First-principles data

## SnCu2Te3 [Imm2], -1.6% biaxial strain in the (001) plane
LAK results
average DOS within approximately ±0.2 eV of the Fermi level: 0.064 states/eV per atom

## Ag2RhNb [P4/mmm]
r²SCAN results
average DOS within approximately ±0.2 eV of the Fermi level: 0.901 states/eV per atom
Fermi velocity averaged over the Fermi surface: 3.934 10⁵ m/s

## Pb2S3 [R-3m], on the lattice of Sn2S3
rVV10 results
average DOS within approximately ±0.2 eV of the Fermi level: 0.506 states/eV per atom

## TiWSiC3 [P3m1]
vdW-DF2 results
average DOS within approximately ±0.2 eV of the Fermi level: 0.424 states/eV per atom